DFT results

CrTeSe$_{4}$ [P2/m, monoclinic] by r2SCAN+rVV10 => nearest neighbours (Cr–Se) 2.52 Å, nearest neighbours (Te–Se) 2.72 Å
ordered Hg$_{0.2}$Cd$_{0.8}$O [C2/m, monoclinic] by r²SCAN => nearest neighbours (Cd–O) 2.33 Å, nearest neighbours (Hg–O) 2.40 Å
Na$_{2}$LiAlP$_{2}$ [Cmce, orthorhombic] by r²SCAN => nearest neighbours (Al–P) 2.40 Å, nearest neighbours (Li–P) 2.50 Å, nearest neighbours (Na–P) 2.95 Å
InCr$_{5}$Se$_{8}$ [Cm, monoclinic] by r²SCAN => nearest neighbours (Cr–Se) 2.48 Å, nearest neighbours (In–Se) 3.26 Å
LaMo$_{6}$S$_{8}$ [R-3, rhombohedral] by r²SCAN => nearest neighbours (Mo–S) 2.40 Å, nearest neighbours (La–S) 2.82 Å
Tl$_{2}$U$_{3}$MoO$_{12}$ [C2/m, monoclinic] by r2SCAN+U => nearest neighbours (U–O) 1.96 Å, nearest neighbours (Mo–O) 1.99 Å, nearest neighbours (Tl–O) 2.84 Å
In4SiS4 [Cc] by r2SCAN+rVV10 => nearest neighbours (Si–S) 2.12 Å, nearest neighbours (In–S) 2.62 Å
Sn$_{2}$Nb$_{2}$O$_{7}$ [C2/m, monoclinic] by r²SCAN => nearest neighbours (Nb–O) 1.84 Å, nearest neighbours (Sn–O) 2.19 Å
Ho(OH)2Cl [P21/m] by r2SCAN+rVV10 => nearest neighbours (O–H) 0.97 Å, nearest neighbours (Ho–O) 2.30 Å, nearest neighbours (H–Cl) 2.45 Å
Ca(SCN)2 [C2/c] by r²SCAN => nearest neighbours (C–N) 1.18 Å, nearest neighbours (C–S) 1.62 Å, nearest neighbours (Ca–N) 2.52 Å
SrLa$_{3}$Mn$_{3}$CrO$_{12}$ [R3, rhombohedral] by r2SCAN+U => nearest neighbours (Mn–O) 1.90 Å, nearest neighbours (Cr–O) 1.97 Å, nearest neighbours (La–O) 2.45 Å, nearest neighbours (Sr–O) 2.54 Å
EuYbSi$_{4}$N$_{7}$ [P6$_{3}$mc, hexagonal] by r²SCAN => nearest neighbours (Si–N) 1.70 Å, nearest neighbours (Yb–N) 2.28 Å, nearest neighbours (Eu–N) 2.87 Å
K$_{2}$MnV$_{2}$O$_{7}$ [P-42$_{1}$m, tetragonal] by r2SCAN+U => nearest neighbours (V–O) 1.65 Å, nearest neighbours (Mn–O) 2.02 Å, nearest neighbours (K–O) 2.75 Å
Cr$_{3}$IrN [Pm-3m, cubic] by r²SCAN => nearest neighbours (Cr–N) 1.94 Å, nearest neighbours (Cr–Ir) 2.74 Å
LiNbO$_{2}$ [R3m, rhombohedral] by r²SCAN => nearest neighbours (Li–O) 2.08 Å, nearest neighbours (Nb–O) 2.13 Å
α-HC(NH$_{2}$)$_{2}$SnI$_{3}$ [Amm2, orthorhombic] by r²SCAN => nearest neighbours (N–H) 1.01 Å, nearest neighbours (C–H) 1.09 Å, nearest neighbours (Sn–I) 3.02 Å